- reaction CoCp(CO)2(g) + 2 SiH3CH3(g) → CoSi2(s) + C2H4(g) + 5/2 C2H2(g) + 2 CO(g) + 4 H2(g): ωB97M(2) with measured sublimation enthalpies and rev-vdW-DF2's formation energy of the solid (remark: the same calculation in ωB97M-V missed its lab check) enthalpy change of the reaction at 298 K 7.66 eV
- reaction TiCpCl3(g) + 7/4 Si2H6(g) → TiSi2(s) + 3/2 SiCl2(g) + 5/2 C2H4(g) + 11/4 H2(g): ωB97M(2) with measured sublimation enthalpies and rev-vdW-DF2's formation energy of the solid (remark: the same calculation in ωB97M-V missed its lab check) enthalpy change of the reaction at 298 K 1.99 eV
- reaction Rh(acac)(CO)2(g) + 1/2 H2(g) → Rh(s) + CH3CCH(g) + CH2CO(g) + 2 CO(g) + H2O(g), acac: acetylacetonate: ωB97M-V with measured sublimation enthalpies (remark: this method missed its lab check) enthalpy change of the reaction at 298 K 2.94 eV
- reaction Ru(C2H5)Cp(CO)2(g) + 16 O3(g) → Ru(s) + 9 CO2(g) + 5 H2(g) + 16 O2(g): CCSD(T) with measured sublimation enthalpies enthalpy change of the reaction at 298 K -58.20 eV
- the reaction Ru(acac)3(g) + SiH4(g) → RuSi(s) + 3 CH3CHO(g) + 3 C2H4(g) + 3 CO(g) + 1/2 H2(g), acac: acetylacetonate: ωB97M-V with measured sublimation enthalpies and rev-vdW-DF2's formation energy of the solid (remark: this method missed its lab check) enthalpy change of the reaction at 298 K 2.60 eV
- the reaction MoHCp(CO)3(g) → Mo(s) + 1/2 C2H4(g) + 2 C2H2(g) + 3 CO(g): CCSD(T) with measured sublimation enthalpies enthalpy change of the reaction at 298 K 4.97 eV
- reaction 8 AlH3(N(CH3)3)(g) + TaBr5(g) → Al3Ta(s) + 5 AlH2Br(g) + 8 N(CH3)3(g) + 7 H2(g): ωB97M-V with measured sublimation enthalpies and rev-vdW-DF2's formation energy of the solid (remark: this method missed its lab check) enthalpy change of the reaction at 298 K 1.66 eV
- reaction IrH(PF3)4(g) + 23/3 NH3(g) → Ir(s) + 23/6 N2(g) + 4 PH3(g) + 12 HF(g): ωB97M-V with measured sublimation enthalpies (remark: this method missed its lab check) enthalpy change of the reaction at 298 K 12.89 eV
- reaction Ru(chd)(CO)3(g) + 6 Al(C2H5)3(g) → RuAl6(s) + C6H6(g) + 9 C2H4(g) + 9 C2H6(g) + 3 CO(g) + H2(g), chd: 1,3-cyclohexadiene: ωB97M-V with measured sublimation enthalpies and rev-vdW-DF2's formation energy of the solid (remark: this method missed its lab check) enthalpy change of the reaction at 298 K 0.72 eV
- reaction Ta(CH3)3Cl2(g) + 3/2 Si2H6(g) → TaSi2(s) + SiCl2(g) + 3 H2(g) + 3 CH4(g): ωB97M(2) with measured sublimation enthalpies and rev-vdW-DF2's formation energy of the solid (remark: the same calculation in ωB97M-V missed its lab check) enthalpy change of the reaction at 298 K -2.91 eV
- the reaction CoH(PF3)4(g) + 2 Al(CH3)2Cl(g) → CoAl(s) + Al(CH3)Cl2(g) + 4 PF3(g) + 2 CH3(g) + CH4(g): ωB97M-V with measured sublimation enthalpies and rev-vdW-DF2's formation energy of the solid (remark: this method missed its lab check) enthalpy change of the reaction at 298 K 2.76 eV
- reaction 1/2 [ScCl3]2(g) + 9 Al(CH3)2Cl(g) → Al3Sc(s) + 6 Al(CH3)Cl2(g) + 12 CH3(g): ωB97M-V with measured sublimation enthalpies and rev-vdW-DF2's formation energy of the solid (remark: this method missed its lab check) enthalpy change of the reaction at 298 K 21.82 eV
- reaction 1/2 [NiCl2]2(g) + 8 SiH2Cl2(g) → NiSi2(s) + 6 SiHCl3(g) + 5 H2(g): ωB97M-V with measured sublimation enthalpies and rev-vdW-DF2's formation energy of the solid (remark: this method missed its lab check) enthalpy change of the reaction at 298 K -3.77 eV
- reaction MoOCl4(g) + 7/2 SiH2I2(g) → MoSi2(s) + 5/6 SiCl4(g) + 2/3 SiClI3(g) + H2O(g) + 5 HI(g): ωB97M-V with measured sublimation enthalpies and rev-vdW-DF2's formation energy of the solid (remark: this method missed its lab check) enthalpy change of the reaction at 298 K -2.98 eV
- reaction 2 Ru(C6H6)(chd)(g) + 3 SiH4(g) → Ru2Si3(s) + 4 C6H6(g) + 8 H2(g), chd: 1,3-cyclohexadiene: CCSD(T) with measured sublimation enthalpies and rev-vdW-DF2's formation energy of the solid enthalpy change of the reaction at 298 K -5.53 eV
- the reaction Ni(CH2CHCH2)Cp(g) + AlI3(g) → NiAl(s) + 8/5 CpH(g) + 13/10 I2(g) + 2/5 HI(g): CCSD(T) with measured sublimation enthalpies and rev-vdW-DF2's formation energy of the solid enthalpy change of the reaction at 298 K 1.96 eV
- the reaction 3 Ir(EtCp)(cod)(g) + 5 SiH4(g) → Ir3Si5(s) + 3 cyclo[C(CHCH3)CHCHCHCH](g) + 6 C2H4(g) + 3 C2H2(g) + 5/2 H2(g) + 6 CH4(g), cod: 1,5-cyclooctadiene: ωB97M-V with measured sublimation enthalpies and rev-vdW-DF2's formation energy of the solid (remark: this method missed its lab check) enthalpy change of the reaction at 298 K 1.19 eV
- reaction 3 RhCp(CO)2(g) + 4/3 Si3H8(g) → Rh3Si4(s) + 3 CpH(g) + 6 CO(g) + 23/6 H2(g): ωB97M(2) with measured sublimation enthalpies and rev-vdW-DF2's formation energy of the solid (remark: the same calculation in ωB97M-V missed its lab check) enthalpy change of the reaction at 298 K -2.99 eV
- reaction Al(C2H5)3(g) + Rh(CH2CHCH2)(CO)2(g) → RhAl(s) + CH3CHCH2(g) + 3 C2H4(g) + 2 CO(g) + H2(g): ωB97M(2) with measured sublimation enthalpies and rev-vdW-DF2's formation energy of the solid (remark: the same calculation in ωB97M-V missed its lab check) enthalpy change of the reaction at 298 K 0.55 eV
- reaction 2 Ni(CH2CHCH2)2(g) + 4 SiHCl3(g) → Ni2Si(s) + 3 SiCl4(g) + 4 CH3CHCH2(g): ωB97M-V with measured sublimation enthalpies and rev-vdW-DF2's formation energy of the solid (remark: this method missed its lab check) enthalpy change of the reaction at 298 K -6.24 eV
- reaction Ni(Me-amd)2(g) + 5 AlH3(N(CH3)3)(g) → NiAl3(s) + 2 AlH2(Me-amd)(g) + 5 N(CH3)3(g) + 11/2 H2(g), Me-amd: N,N'-dimethylacetamidinate: ωB97M-V with measured sublimation enthalpies and rev-vdW-DF2's formation energy of the solid (remark: this method missed its lab check) enthalpy change of the reaction at 298 K -3.59 eV
- the reaction NiCp2(g) + 3 SiH2Cl2(g) → NiSi(s) + 2 SiCl2(g) + 5 C2H2(g) + 2 H2(g) + 2 HCl(g): ωB97M-V with measured sublimation enthalpies and rev-vdW-DF2's formation energy of the solid (remark: this method missed its lab check) enthalpy change of the reaction at 298 K 12.09 eV
- the reaction Ir(C2H4)2Cp(g) + AlCl3(g) + 2 H2(g) → IrAl(s) + CpH(g) + 2 C2H4(g) + 3 HCl(g): ωB97M-V with measured sublimation enthalpies and rev-vdW-DF2's formation energy of the solid (remark: this method missed its lab check) enthalpy change of the reaction at 298 K 1.38 eV
- reaction NbBr5(g) + 13/12 Si3H8(g) → NbSi2(s) + 5/4 SiBr4(g) + 13/3 H2(g): ωB97M-V with measured sublimation enthalpies and rev-vdW-DF2's formation energy of the solid (remark: this method missed its lab check) enthalpy change of the reaction at 298 K -3.86 eV